Calculated properties

Calculations on Ge incorporated on the As sublattice in Ba2As in Pnma, #62 (substituted fraction x = 1/8) with r²SCAN yield a density of states within about 0.4 eV of the Fermi level of 0.686 states/eV per atom.
With LDA, we obtain for GaTi3 in Pm-3n, #223 a density of states within about 0.4 eV of the Fermi level of 1.345 states/eV per atom.